Calculated properties

1. monoclinic NbWMoSe$_6$ (#8), two-dimensional crystal, 2L: r²SCAN+D3(BJ)-ATM (remark: doubtful: the average over energy may be far from the value at the Fermi level itself, and can even change the other way) electronic density of states near the Fermi level (within about 0.2 eV) 0.444 states/eV per atom
2. tetragonal KCuC$_2$ (#123): MS2 m$_h$* (harmonic average over directions) 1.102 m_e